First-principles data

aluminum nitride in P6$_{3}$mc, hexagonal, H interstitial at the c-screw threading dislocation, Burgers vector b = [0001], ξ ∥ [0001], most stable core structure found, defect spacing of 10.0 Å along the dislocation line by r²SCAN → d$_{NN}$(H), bulk, q = +1 1.01 angstrom, net charge on the hydrogen atom from Löwdin population analysis, for the bulk defect with total charge +1 0.25 e